Simulation summary

4H-SiC, P63mc starting geometry
functional: GGA-PBEsol
E − E(R3m): -0.34 meV atom⁻¹